First-principles data

Within GGA-PBEsol, a single Ge adatom on Mo(110) (remark: not checked against measurements) is found to have an atomic adsorption energy with respect to the isolated atom (negative means binding) of -5.360 eV.
Within r2SCAN+rVV10, a lone cobalt atom on copper (111) carrying 25% of a monolayer of sulfur (remark: this method missed its lab check on metal adatoms; the added element's arrangement is assumed) is found to have an atomic adsorption energy with respect to the isolated atom (negative means binding) of -4.298 eV.
a single Mo adatom on two layers of pseudomorphic Nb on W(110) was studied in GGA-PBEsol (remark: the same calculation in r2SCAN+rVV10 missed its lab check on metal adatoms; the added element's arrangement is assumed), where its atomic adsorption energy with respect to the isolated atom (negative means binding) equals -4.852 eV.
Within GGA-PBEsol, a single B adatom on Ir(111) (remark: not checked against measurements) is found to have an atomic adsorption energy with respect to the isolated atom (negative means binding) of -6.930 eV.
Within GGA-PBEsol, a single Cu atom adsorbed on Rh(111) (remark: the same calculation in r2SCAN+rVV10 missed its lab check on metal adatoms) is found to have an atomic adsorption energy with respect to the isolated atom (negative means binding) of -3.428 eV.
a single Cu adatom on one layer of pseudomorphic W on Ta(110) was studied in r2SCAN+rVV10 (remark: this method missed its lab check on metal adatoms; the added element's arrangement is assumed), where its atomic adsorption energy with respect to the isolated atom (negative means binding) equals -3.862 eV.
the Mo monomer on Ru(0001) with a quarter of the first-layer atoms replaced by W was studied in GGA-PBEsol (remark: the same calculation in r2SCAN+rVV10 missed its lab check on metal adatoms; the added element's arrangement is assumed), where its atomic adsorption energy with respect to the isolated atom (negative means binding) equals -6.264 eV.
Ru/Ru(2 ML)/Pt(111) (single adatom, pseudomorphic film) was studied in GGA-PBEsol (remark: the same calculation in r2SCAN+rVV10 missed its lab check on metal adatoms; the added element's arrangement is assumed), where its atomic adsorption energy with respect to the isolated atom (negative means binding) equals -6.367 eV.
the Nb monomer on monolayer MoS$_2$ was studied in GGA-PBEsol (remark: the same calculation in r2SCAN+rVV10 missed its lab check on metal adatoms), where its atomic adsorption energy with respect to the isolated atom (negative means binding) equals -3.194 eV.
an isolated fluorine adatom on the clean (0001) face of alpha-phase Al$_2$O$_3$ was studied in rev-vdW-DF2 (remark: not checked against measurements), where its atomic adsorption energy with respect to the isolated atom (negative means binding) equals -3.838 eV.
Within HSE06+D3(BJ)//r2SCAN+rVV10, an isolated Cu atom on F–Si(111) with one F bonded to every outermost Si atom (remark: the same calculation in r2SCAN+rVV10 missed its lab check on metal adatoms; the adatom is metastable, as it's lower once it enters or rearranges the surface; the program warned about an electronic state; may depend on the cell and k-mesh; an idealized termination) is found to have an atomic adsorption energy with respect to the isolated atom (negative means binding) of -0.841 eV.
Within r2SCAN+rVV10, a single S atom adsorbed on Co(0001) (remark: not checked against measurements) is found to have an atomic adsorption energy with respect to the isolated atom (negative means binding) of -5.325 eV.